First-principles data

When a neutral Au vacancy (site 4 of 4) in Au4AgCu2Sn5 (P3m1) (36-atom cell, from the pure elements) is calculated with r²SCAN+SOC (remark: doubtful: it includes the strain energy of another functional's geometry), the ΔE_f is 0.8 eV.